Calculated properties

TASK gives Al on Si's site with added H near the interface of nitrided SiO2 on the polar faces of 4H-SiC (4H-SiC (0001) Si-face/SiO₂ after nitridation, interface 1, 0.5 Å into the 4H-SiC) (remark: one site in one model; a metastable level in HSE06; the same calculation in HSE06 missed its lab check) a trap energy E_T − E_V for the -1/-2 transition, with E_V of 4H-SiC of 1.32 eV.